Relaxed structures from a DFT study of interstitial O at the Ga core of the 30° Shockley partial in GaSb (F-43m)

They can include metastable forms and reference structures, such as a clean host or a free molecule. Learned potentials proposed many of the starting structures, and made any amorphous part.

The defect in the perfect supercell (Ga288OSb288, charge -2), relaxed in r2SCAN:
577
Lattice="22.5373 -21.2484 0 22.5373 21.2484 0 0 0 17.3492" pbc="T T T"
Sb 22.529 -18.606 -0.001
Ga 20.039 -14.162 0
Ga 27.529 -14.212 -0.002
Sb 27.512 -11.565 0.011
Sb 20.038 -11.508 -0.001
Ga 15.025 -10.626 0
Ga 22.541 -10.623 0.001
Sb 15.026 -7.972 -0.002
Sb 22.539 -7.967 0.002
Ga 10.014 -7.089 0
Ga 17.529 -7.085 0.001
Ga 25.04 -7.075 0.002
Ga 32.643 -6.9 0.016
Sb 40.06 -4.431 -0.002
Sb 32.615 -4.281 -0.001
Ga 5.004 -3.551 -0.001
Ga 12.521 -3.553 -0.001
Ga 20.033 -3.542 0
Ga 27.536 -3.511 0
Sb 27.542 -0.861 0.002
Ga 7.51 -0.017 -0.001
Ga 15.023 -0.006 -0.001
Ga 22.535 0.002 -0.001
Ga 30.048 0.017 -0.001
Ga 37.588 0.032 -0.001
Ga 10.021 3.507 0.003
Ga 17.525 3.538 -0.001
Ga 25.036 3.549 -0.001
Ga 32.554 3.55 0
Ga 40.078 3.553 -0.001
Ga 12.513 7.067 -0.001
Ga 20.027 7.082 -0.001
Ga 27.541 7.087 -0.001
Ga 35.058 7.085 0
Sb 12.512 9.724 -0.001
Ga 15.013 10.62 0.001
Ga 22.53 10.623 0
Ga 30.046 10.623 0
Sb 15.011 13.276 -0.001
Sb 22.53 13.277 -0.002
Ga 17.516 14.162 0
Ga 25.035 14.161 0
Ga 20.026 17.702 -0.001
Ga 22.531 21.237 -0.001
Ga 21.284 -17.711 2.17
Sb 21.286 -15.055 2.167
Sb 28.796 -15.075 2.168
Ga 16.279 -14.165 2.169
Ga 23.79 -14.174 2.168
Sb 31.306 -11.577 2.207
Sb 16.28 -11.512 2.167
Sb 23.784 -11.517 2.171
Ga 11.267 -10.626 2.169
Ga 18.782 -10.625 2.169
Ga 26.289 -10.643 2.181
Ga 33.785 -10.628 2.156
Sb 11.269 -7.973 2.167
Sb 18.782 -7.97 2.168
Sb 26.276 -7.983 2.172
Sb 33.788 -7.96 2.165
Ga 13.773 -7.089 2.168
Ga 21.285 -7.083 2.171
Ga 28.757 -7.067 2.244
Ga 36.297 -7.084 2.169
Sb 6.258 -4.434 2.167
Sb 13.775 -4.436 2.166
Sb 21.286 -4.428 2.167
Sb 28.795 -4.403 2.171
Sb 36.311 -4.422 2.167
Ga 8.762 -3.552 2.168
Ga 16.277 -3.545 2.168
Ga 23.788 -3.539 2.17
Ga 31.304 -3.51 2.178
Ga 38.814 -3.541 2.171
Sb 1.248 -0.893 2.167
Sb 8.764 -0.899 2.167
Sb 16.277 -0.891 2.166
Sb 23.789 -0.883 2.167
Sb 31.299 -0.86 2.172
Sb 38.816 -0.884 2.168
Ga 3.752 -0.012 2.168
Ga 11.271 -0.021 2.168
Ga 18.779 -0.002 2.168
Ga 26.287 0.016 2.172
Ga 33.808 0.014 2.172
Ga 41.318 -0.001 2.17
Sb 3.753 2.642 2.167
Sb 11.273 2.63 2.17
Sb 18.779 2.653 2.166
Sb 26.29 2.667 2.168
Sb 33.807 2.667 2.169
Sb 41.319 2.655 2.168
Ga 6.258 3.521 2.168
Ga 13.771 3.533 2.168
Ga 21.281 3.542 2.167
Ga 28.794 3.55 2.169
Ga 36.312 3.548 2.17
Sb 13.769 6.189 2.167
Sb 21.281 6.197 2.166
Sb 28.795 6.203 2.167
Sb 36.312 6.201 2.167
Ga 8.774 7.027 2.184
Ga 16.271 7.079 2.167
Ga 23.783 7.085 2.168
Ga 31.3 7.086 2.169
Sb 16.269 9.735 2.167
Sb 23.784 9.739 2.167
Sb 31.3 9.739 2.167
Ga 18.772 10.622 2.168
Ga 26.288 10.624 2.168
Sb 18.772 13.277 2.166
Sb 26.289 13.278 2.167
Ga 21.276 14.163 2.167
Ga 28.793 14.161 2.168
Sb 21.28 16.817 2.167
Ga 23.784 17.701 2.168
Sb 22.536 -18.598 4.336
Ga 25.04 -17.715 4.337
Sb 17.53 -15.054 4.336
Sb 25.041 -15.06 4.337
Ga 20.033 -14.169 4.338
Ga 27.545 -14.181 4.337
Sb 12.521 -11.511 4.336
Sb 20.032 -11.513 4.338
Sb 27.54 -11.525 4.347
Ga 15.026 -10.629 4.337
Ga 22.534 -10.628 4.342
Ga 30.042 -10.646 4.348
Sb 15.027 -7.975 4.334
Sb 22.533 -7.972 4.34
Ga 10.015 -7.089 4.337
Ga 17.529 -7.086 4.338
Ga 25.035 -7.088 4.346
Ga 32.552 -7.076 4.344
Sb 10.017 -4.435 4.335
Sb 17.531 -4.431 4.335
Sb 25.044 -4.429 4.334
Sb 32.552 -4.421 4.337
Sb 40.065 -4.428 4.337
Ga 12.522 -3.553 4.337
Ga 5.005 -3.549 4.337
Ga 20.033 -3.543 4.337
Ga 27.54 -3.522 4.344
Ga 35.057 -3.537 4.337
Sb 5.006 -0.895 4.336
Sb 12.524 -0.9 4.336
Sb 20.033 -0.888 4.334
Sb 27.542 -0.87 4.338
Sb 35.057 -0.882 4.337
Sb 42.569 -0.888 4.337
Ga 7.511 -0.013 4.337
Ga 15.024 -0.006 4.336
Ga 22.535 0.001 4.337
Ga 30.045 0.017 4.344
Ga 37.561 0.002 4.337
Sb 7.513 2.641 4.337
Sb 15.025 2.649 4.335
Sb 22.535 2.656 4.334
Sb 30.047 2.668 4.338
Sb 37.562 2.657 4.336
Ga 10.021 3.51 4.341
Ga 17.526 3.54 4.336
Ga 25.036 3.548 4.338
Ga 32.552 3.549 4.339
Ga 40.066 3.54 4.338
Sb 10.026 6.16 4.346
Sb 17.525 6.195 4.335
Sb 25.038 6.202 4.335
Sb 32.553 6.202 4.336
Ga 12.516 7.085 4.334
Ga 20.027 7.083 4.335
Ga 27.541 7.087 4.337
Ga 35.058 7.084 4.338
Sb 12.51 9.745 4.329
Sb 20.026 9.738 4.335
Sb 27.542 9.74 4.335
Ga 15.016 10.624 4.337
Ga 22.529 10.626 4.335
Ga 30.046 10.623 4.337
Sb 15.017 13.281 4.337
Sb 22.53 13.28 4.335
Sb 30.047 13.277 4.336
Ga 17.521 14.165 4.337
Ga 25.034 14.163 4.336
Sb 25.038 16.817 4.335
Ga 20.03 17.705 4.338
Ga 22.535 21.244 4.337
Sb 30.055 -7.985 4.359
Ga 21.284 -17.711 6.506
Sb 21.285 -15.056 6.505
Sb 28.798 -15.061 6.506
Ga 16.277 -14.168 6.506
Ga 23.789 -14.171 6.507
Sb 16.277 -11.514 6.505
Sb 23.787 -11.516 6.508
Sb 31.301 -11.52 6.514
Ga 18.78 -10.627 6.508
Ga 26.29 -10.632 6.516
Sb 11.269 -7.974 6.504
Sb 18.781 -7.972 6.506
Sb 26.293 -7.975 6.511
Sb 33.8 -7.969 6.512
Ga 13.774 -7.094 6.504
Ga 21.283 -7.086 6.511
Ga 28.795 -7.09 6.524
Ga 36.303 -7.083 6.509
Sb 6.259 -4.433 6.504
Sb 13.777 -4.441 6.5
Sb 21.287 -4.43 6.504
Sb 28.798 -4.43 6.5
Sb 36.306 -4.427 6.505
Ga 8.763 -3.55 6.505
Ga 16.277 -3.547 6.504
Ga 23.79 -3.543 6.505
Ga 31.299 -3.538 6.509
Ga 38.81 -3.542 6.506
Sb 1.251 -0.89 6.504
Sb 8.765 -0.897 6.504
Sb 16.278 -0.891 6.502
Sb 23.788 -0.887 6.503
Sb 31.299 -0.882 6.505
Sb 38.812 -0.887 6.504
Ga 3.754 -0.006 6.505
Ga 11.27 -0.017 6.506
Ga 18.779 -0.002 6.503
Ga 26.288 0.007 6.509
Ga 33.803 0.002 6.507
Ga 41.316 -0.002 6.506
Sb 3.756 2.649 6.504
Sb 11.273 2.636 6.508
Sb 18.78 2.654 6.502
Sb 26.29 2.662 6.504
Sb 33.805 2.658 6.504
Sb 41.318 2.653 6.504
Ga 6.26 3.532 6.506
Ga 13.771 3.539 6.503
Ga 21.281 3.543 6.503
Ga 28.793 3.549 6.508
Ga 36.309 3.541 6.506
Sb 13.769 6.196 6.502
Sb 21.282 6.198 6.502
Sb 28.794 6.203 6.504
Sb 36.31 6.196 6.504
Ga 8.765 7.071 6.503
Ga 16.272 7.082 6.505
Ga 23.782 7.09 6.502
Ga 31.299 7.085 6.506
Sb 16.269 9.738 6.504
Sb 23.783 9.743 6.503
Sb 31.3 9.738 6.504
Ga 11.265 10.622 6.508
Ga 18.773 10.623 6.505
Ga 26.287 10.626 6.504
Ga 33.805 10.621 6.506
Sb 18.773 13.279 6.505
Sb 26.288 13.279 6.504
Ga 21.277 14.164 6.506
Ga 28.793 14.162 6.505
Sb 21.282 16.819 6.505
Ga 23.785 17.704 6.506
Sb 22.537 -18.597 8.673
Ga 25.041 -17.713 8.675
Sb 17.53 -15.054 8.673
Sb 25.042 -15.057 8.674
Ga 20.033 -14.169 8.675
Ga 27.546 -14.173 8.677
Sb 12.521 -11.513 8.673
Sb 20.033 -11.514 8.675
Sb 27.546 -11.517 8.681
Ga 15.025 -10.629 8.675
Ga 22.536 -10.628 8.679
Ga 30.05 -10.633 8.685
Sb 15.026 -7.975 8.673
Sb 22.539 -7.972 8.677
Sb 30.047 -7.974 8.693
Ga 10.014 -7.09 8.673
Ga 17.528 -7.087 8.676
Ga 25.043 -7.086 8.682
Ga 32.549 -7.084 8.685
Sb 10.017 -4.437 8.671
Sb 17.53 -4.432 8.672
Sb 25.042 -4.429 8.673
Sb 32.551 -4.427 8.676
Sb 40.062 -4.429 8.674
Ga 12.524 -3.562 8.669
Ga 5.005 -3.547 8.674
Ga 20.032 -3.543 8.672
Ga 27.547 -3.546 8.672
Ga 35.054 -3.541 8.676
Sb 5.008 -0.892 8.672
Sb 12.529 -0.911 8.664
Sb 20.031 -0.887 8.671
Sb 27.545 -0.886 8.671
Sb 35.056 -0.886 8.674
Sb 42.569 -0.888 8.673
Ga 7.512 -0.01 8.673
Ga 15.025 -0.005 8.671
Ga 22.533 0.001 8.671
Ga 30.046 0.005 8.674
Ga 37.559 0 8.675
Sb 7.513 2.644 8.672
Sb 15.026 2.651 8.669
Sb 22.534 2.657 8.67
Sb 30.047 2.66 8.672
Sb 37.562 2.655 8.673
Ga 10.016 3.53 8.672
Ga 17.528 3.539 8.672
Ga 32.551 3.544 8.674
Ga 40.065 3.539 8.674
Ga 25.031 3.557 8.666
Sb 10.016 6.187 8.67
Sb 17.528 6.195 8.67
Sb 25.035 6.208 8.669
Sb 32.553 6.198 8.672
Ga 12.518 7.08 8.674
Ga 20.029 7.083 8.672
Ga 27.54 7.089 8.672
Ga 35.057 7.082 8.674
Sb 12.515 9.736 8.677
Sb 20.027 9.738 8.672
Sb 27.541 9.742 8.672
Ga 15.018 10.623 8.677
Ga 22.53 10.625 8.674
Ga 30.046 10.624 8.673
Sb 15.017 13.279 8.678
Sb 22.53 13.28 8.674
Sb 30.047 13.277 8.672
Ga 17.52 14.164 8.677
Ga 25.034 14.164 8.674
Sb 25.039 16.818 8.672
Ga 20.028 17.705 8.675
Ga 22.535 21.245 8.674
Ga 21.284 -17.71 10.843
Sb 21.286 -15.055 10.842
Sb 28.799 -15.063 10.842
Ga 16.277 -14.168 10.843
Ga 23.79 -14.171 10.845
Sb 16.279 -11.513 10.842
Sb 23.79 -11.515 10.845
Ga 11.267 -10.626 10.842
Ga 18.782 -10.627 10.845
Sb 11.268 -7.973 10.841
Sb 18.782 -7.971 10.843
Ga 13.773 -7.09 10.843
Ga 21.285 -7.084 10.845
Ga 36.3 -7.085 10.85
Sb 6.258 -4.435 10.84
Sb 13.775 -4.437 10.841
Sb 21.284 -4.428 10.84
Sb 28.798 -4.434 10.841
Sb 36.306 -4.428 10.844
Ga 8.762 -3.553 10.841
Ga 16.277 -3.546 10.842
Ga 23.785 -3.54 10.84
Ga 31.297 -3.537 10.845
Ga 38.809 -3.543 10.844
Sb 1.25 -0.891 10.841
Sb 8.765 -0.901 10.838
Sb 16.277 -0.891 10.84
Sb 23.786 -0.883 10.838
Sb 31.299 -0.881 10.841
Sb 38.813 -0.887 10.841
Ga 3.754 -0.007 10.842
Ga 11.275 -0.035 10.83
Ga 18.779 -0.001 10.842
Ga 26.279 0.031 10.82
Ga 33.804 0.003 10.843
Ga 41.316 -0.002 10.843
Sb 3.756 2.648 10.841
Sb 11.283 2.612 10.817
Sb 18.779 2.654 10.84
Sb 26.285 2.679 10.83
Sb 33.805 2.658 10.841
Sb 41.318 2.653 10.841
Ga 6.261 3.53 10.842
Ga 13.774 3.534 10.84
Ga 21.281 3.542 10.841
Ga 36.309 3.542 10.843
Ga 28.793 3.553 10.837
Sb 13.774 6.192 10.839
Sb 21.281 6.197 10.84
Sb 28.794 6.205 10.839
Sb 36.311 6.197 10.841
Ga 8.763 7.074 10.84
Ga 16.275 7.08 10.84
Ga 23.782 7.087 10.842
Ga 31.299 7.087 10.841
Sb 16.272 9.735 10.842
Sb 23.783 9.74 10.841
Sb 31.3 9.74 10.84
Ga 18.774 10.623 10.843
Ga 26.287 10.624 10.842
Sb 18.772 13.278 10.845
Sb 26.288 13.278 10.841
Ga 21.276 14.164 10.844
Ga 28.793 14.16 10.842
Sb 21.282 16.818 10.841
Ga 23.785 17.703 10.842
Sb 31.296 -11.514 10.855
Ga 26.294 -10.63 10.852
Sb 26.297 -7.973 10.851
Sb 33.797 -7.971 10.855
Ga 28.806 -7.1 10.879
Ga 11.262 10.619 10.851
Sb 22.536 -18.598 13.009
Ga 25.039 -17.715 13.011
Sb 17.531 -15.052 13.01
Sb 25.042 -15.06 13.012
Ga 20.035 -14.167 13.012
Ga 27.547 -14.182 13.015
Sb 12.521 -11.509 13.01
Sb 20.036 -11.511 13.012
Sb 27.547 -11.525 13.015
Ga 15.026 -10.627 13.012
Ga 22.539 -10.625 13.015
Sb 15.027 -7.973 13.01
Sb 22.539 -7.968 13.013
Ga 10.014 -7.089 13.011
Ga 17.529 -7.085 13.012
Ga 25.043 -7.083 13.018
Ga 32.543 -7.079 13.028
Sb 10.017 -4.435 13.009
Sb 17.53 -4.43 13.01
Sb 25.04 -4.421 13.007
Sb 32.551 -4.422 13.012
Sb 40.064 -4.43 13.009
Ga 5.004 -3.552 13.01
Ga 12.521 -3.553 13.01
Ga 20.032 -3.542 13.011
Ga 27.518 -3.468 12.957
Ga 35.056 -3.537 13.014
Sb 5.005 -0.9 13.008
Sb 12.523 -0.901 13.007
Sb 20.033 -0.887 13.009
Sb 35.059 -0.882 13.01
Sb 42.569 -0.889 13.009
Sb 27.532 -0.83 12.986
Ga 7.509 -0.019 13.008
Ga 15.024 -0.007 13.01
Ga 22.535 0.003 13.009
Ga 30.047 0.024 13.002
Ga 37.562 0.002 13.011
Sb 7.513 2.632 13.005
Sb 15.025 2.648 13.008
Sb 22.534 2.658 13.008
Sb 30.048 2.675 13.005
Sb 37.563 2.657 13.01
Ga 10.032 3.47 12.982
Ga 17.526 3.539 13.01
Ga 25.035 3.549 13.009
Ga 40.067 3.541 13.011
Ga 32.554 3.553 13.008
Sb 10.049 6.107 12.954
Sb 17.525 6.194 13.009
Sb 25.037 6.202 13.009
Sb 32.554 6.205 13.008
Ga 12.521 7.077 13.009
Ga 20.027 7.082 13.011
Ga 27.541 7.087 13.01
Ga 35.059 7.086 13.01
Sb 12.511 9.738 13.022
Sb 20.026 9.736 13.01
Sb 27.541 9.74 13.009
Ga 15.015 10.619 13.012
Ga 22.529 10.623 13.012
Ga 30.046 10.623 13.011
Sb 15.01 13.276 13.019
Sb 22.53 13.277 13.011
Sb 30.047 13.277 13.009
Ga 17.515 14.162 13.015
Ga 25.034 14.161 13.011
Sb 25.037 16.815 13.009
Ga 20.029 17.704 13.011
Ga 22.535 21.243 13.011
Ga 30.053 -10.656 13.051
Sb 30.049 -7.983 13.059
Sb 31.341 -11.718 15.109
Ga 28.738 -6.915 15.114
Sb 28.769 -4.292 15.128
Ga 8.799 6.92 15.117
Ga 21.286 -17.709 15.179
Sb 21.289 -15.052 15.179
Sb 28.795 -15.093 15.175
Ga 16.28 -14.163 15.18
Ga 23.793 -14.164 15.181
Sb 16.28 -11.51 15.179
Sb 23.799 -11.505 15.181
Ga 33.766 -10.653 15.196
Ga 11.267 -10.626 15.18
Ga 18.783 -10.624 15.181
Ga 26.309 -10.628 15.187
Sb 11.268 -7.972 15.178
Sb 18.783 -7.969 15.18
Sb 26.301 -7.961 15.188
Sb 33.762 -7.98 15.206
Ga 13.773 -7.089 15.18
Ga 21.286 -7.082 15.182
Ga 36.273 -7.099 15.187
Sb 6.258 -4.435 15.178
Sb 13.775 -4.436 15.178
Sb 21.287 -4.427 15.178
Sb 36.308 -4.433 15.178
Ga 8.762 -3.552 15.179
Ga 16.276 -3.545 15.18
Ga 23.789 -3.536 15.178
Ga 31.307 -3.495 15.168
Ga 38.811 -3.546 15.177
Sb 1.246 -0.897 15.178
Sb 8.764 -0.899 15.177
Sb 16.277 -0.89 15.178
Sb 23.788 -0.881 15.177
Sb 38.815 -0.887 15.178
Sb 31.305 -0.847 15.171
Ga 3.75 -0.019 15.178
Ga 11.27 -0.02 15.179
Ga 18.779 -0.002 15.179
Ga 26.287 0.014 15.178
Ga 33.813 0.023 15.176
Ga 41.318 -0.002 15.178
Sb 3.748 2.632 15.177
Sb 11.272 2.632 15.175
Sb 18.779 2.653 15.178
Sb 26.29 2.667 15.178
Sb 33.809 2.674 15.176
Sb 41.32 2.655 15.178
Ga 6.252 3.508 15.177
Ga 13.77 3.532 15.177
Ga 21.281 3.542 15.179
Ga 28.794 3.551 15.179
Ga 36.315 3.551 15.179
Sb 13.77 6.187 15.177
Sb 21.281 6.197 15.178
Sb 28.795 6.204 15.178
Sb 36.313 6.204 15.178
Ga 16.271 7.079 15.18
Ga 23.783 7.085 15.18
Ga 31.299 7.086 15.18
Sb 16.268 9.735 15.18
Sb 23.784 9.739 15.179
Sb 31.3 9.74 15.178
Ga 18.771 10.621 15.181
Ga 26.288 10.624 15.18
Sb 18.772 13.276 15.18
Sb 26.288 13.277 15.178
Ga 21.275 14.161 15.181
Ga 28.793 14.16 15.18
Sb 21.279 16.816 15.179
Ga 23.782 17.698 15.18
O 30.431 -9.286 16.794
Ga 25.032 -17.732 17.347
Sb 25.029 -15.082 17.346
Sb 17.536 -15.044 17.347
Sb 12.521 -11.509 17.347
Ga 30.084 -10.989 17.297
Sb 30.071 -7.462 17.32
Sb 10.016 -4.435 17.347
Sb 17.53 -4.43 17.347
Sb 25.042 -4.42 17.347
Ga 35.12 -3.463 17.345
Sb 5.005 -0.898 17.347
Sb 12.523 -0.901 17.346
Sb 20.033 -0.887 17.347
Sb 42.565 -0.892 17.347
Sb 35.086 -0.826 17.347
Sb 7.512 2.635 17.347
Sb 15.023 2.649 17.346
Sb 22.535 2.657 17.347
Sb 30.049 2.67 17.347
Sb 37.575 2.68 17.347
Sb 10.02 6.154 17.347
Sb 17.525 6.194 17.347
Sb 25.037 6.202 17.347
Sb 32.554 6.203 17.347
Sb 20.027 9.736 17.347
Sb 27.542 9.74 17.347
Sb 30.047 13.277 17.347
Sb 25.037 16.815 17.347
